First-principles data

TiIrO4 (Cmmm, No. 65), neutral V_Ir, 24-atom cell, chemical potentials of the pure elements
functional: BLYP
remark: doubtful: it includes the strain energy of another functional's geometry
formation energy E_f: 3.41 eV

Sc2Ga3AlN6 (Cm, No. 8)
functional: MACE-MPA-0 (machine-learned potential)
average volume per atom: 12.5 Å^3/atom

FeB-type YPt, (010) face, t_film = 9.0 Å
functional: GGA-PBEsol
surface energy γ: 1.52 J/m2

TiWSi4 (F222, No. 22), (110) face, t_film = 6.0 Å
functional: GGA-PBE
remark: doubtful: it includes the strain energy of another functional's geometry
surface energy γ: 2.44 J/m2

ZrMoIr2Si2 (Pmc2_1, No. 26)
functional: GGA-PBEsol
ΔE_f: -0.89 eV atom⁻¹

ordered ZnSe0.5S0.25Te0.25 (Pm, No. 6), neutral S_i, 32-atom supercell
functional: GGA-PBE
theoretical largest spacing between adjacent energy levels near the Fermi level: 1.133 eV
theoretical gap between the highest occupied and lowest unoccupied levels: 1.133 eV

ordered NaTa0.5Nb0.5O3 (R3, No. 146)
functional: GGA-PBE
remark: doubtful
hole effective mass (harmonic mean over directions): 3.364 m_0

AuAgAl (R3m, No. 160)
functional: GGA-PBE
remark: doubtful: it includes the strain energy of another functional's geometry
ΔE_f: -0.14 eV atom⁻¹

half-Heusler MnCoSb (F-43m), Ag substituting for Co, 1 in 8
functional: GGA-PBE
unit-cell parameter a: 5.893 Å
average of the 8 shortest interatomic distances from the doping site: 2.694 Å
volume change per atom: 3.850 %

Mn3SeTe2 (P-3m1), neutral Mn vacancy (next to 3 Se and 3 Te), 24-atom cell, from the pure elements
functional: PET-OMat-S (machine-learned potential)
formation energy E_f: -0.58 eV

metallic silver, thin film exposing the (0001) face, ~7 Å thick, outermost Ag replaced by In
functional: GGA-PBE
theoretical bandgap energy: 0.00 eV

Mo3Fe3Al2C2 (P-4m2, No. 115), neutral Al_Mo (site 1 of 2), 30-atom supercell
functional: r²SCAN
DOS near E_F (about ±0.4 eV): 0.653 states/eV per atom
DOS spin polarization near E_F: -30.64 %
total spin magnetic moment of the cell: 19.56 μB
maximum local spin moment: 2.299 μB

Li3Ga2AlS6 (C2/m)
functional: GGA-PBEsol
remark: doubtful
hole effective mass (harmonic mean over directions): 0.576 m_0

diamond cubic Si (Fd-3m), (001) surface, 10.9 Å film, hydrogen-capped
functional: HSE06@PBE
valence band maximum below the vacuum level: 5.36 eV

In2AlGaO6 (R3)
functional: HSE06@PBE
theoretical bandgap energy: 3.76 eV

ordered Mg0.75Zn0.25O (C2/m, No. 12), (010) face, t_film = 6.0 Å
functional: GGA-PBEsol
theoretical bandgap energy: 1.51 eV